{"formula": "Br5 Mn1 Ti1", "sg": "C222_1", "case": "double counting: following, kelvin: 600", "xc": "PBEsol+DMFT at 600 K", "magnetic ions' share of the states at the poorer edge of that gap [%]": 85}